Computed values

crystal, space group, theory, result
hexagonal YGaO3, P6_3cm, r²SCAN, volume 12.3 Å³/atom
Ba in a 30 nm thick Ga24In12N36 layer, -, VASP (PBE+U), level above the valence edge 0.9872 eV; barrier to electron capture 0.228 eV; log10 of the SRH lifetime -7.19 s; log10 of the internal quantum efficiency at 10 A/cm² 1.27 %